HSE06-D3(BJ)//r2SCAN+rVV10 predicts that the etch step (*Si)2(*SiH)CH + HCl(g) → (*Si)2CH2 + *SiHCl (HCl breaking the C-Si dimer bond; C in place of the reacting Si atom) on H-Si(100) surface (2×1, 1 H on each dimer atom) (1.18 nm² cell) (remark: r2SCAN+rVV10 missed its lab check on barriers) has a forward barrier from the adsorbed state of 1.79 eV, a transition-state energy minus the sum of the isolated reactant energies of 1.51 eV, a ΔE‡_rev of 3.39 eV and an overall E_a (max. rise from any state to a later state) of 1.79 eV. rev-vdW-DF2//r2SCAN+rVV10 gives the reaction O-Sn(NMe2)3* + H2O → O-Sn(NMe2)2(OH)* + HNMe2 (co-reactant's ligand exchange; following O-H* + Sn(NMe2)4 → O-Sn(NMe2)3* + HNMe2; the grafted Sn is bonded to one O of the surface) on α-cristobalite SiO2(101) terminated by 4.9 non-geminal single silanol groups per nm² (1.63 nm² cell) (remark: r2SCAN+rVV10 missed its lab check on barriers; a barrierless path may exist; a lower path may exist) an E_a (relative to the adsorbed state) of 0.22 eV, a ΔE‡ measured from the infinitely separated reactants of -0.49 eV, a reverse activation barrier measured from the adsorbed final state of 0.24 eV and an overall kinetic barrier for reaction and desorption (largest cumulative climb between any state and a later one) of 0.68 eV.